First-principles data

Within PBEsol, Ta4VMo(101) surface (P4/mmm, No. 123) (12.1 Å thin film) is found to have a computed electronic band gap of 0.00 eV.
Within r2SCAN+rVV10, a 2D slab of PdCuBr6 (C2/m, No. 12) (1L) is found to have a computed electronic band gap of 0.57 eV.